DFT results

We ran GGA-PBEsol on CaTiO₃ (perovskite, 8 f.u. cell, 6 Y in place of Ca, 6 Al in place of Ti) (one quasi-random cell, stress-free) (remark: not checked against measurements; the perovskite cell's tilts and polarity may come from its cation order) and found that its E − 0.25 E(perovskite CaTiO₃) − 0.75 E(perovskite YAlO₃) is 50.8 meV per formula unit.